DFT results

tetragonal (P42/nmc) phase of HfO<sub>2</sub> doped with La on 6.25% of cation sites, with 1.56% of the O sites vacant for charge compensation, coherent with the (111) plane of the polar phase at +3% biaxial strain, in its own most stable orientation, one SQS supercell (Hf<sub>30</sub>La<sub>2</sub>O<sub>63</sub>) by r2SCAN+rVV10 (remark: the tetragonal cell is distorted, and is tetragonal only on average) => unit-cell volume per cation site 34.59 Å3, σ<sub>∥</sub> (mean in-plane stress, tensile positive) 2.5 GPa
Gd-doped antipolar orthorhombic Pbca Hf<sub>0.75</sub>Zr<sub>0.25</sub>O<sub>2</sub> with 6.25% Gd on the cation sites and 1.56% charge-compensating O vacancies on the O sites, fully relaxed, single Hf<sub>23</sub>Zr<sub>7</sub>Gd<sub>2</sub>O<sub>63</sub> SQS by r2SCAN+rVV10 => unit-cell volume per cation site 33.58 Å3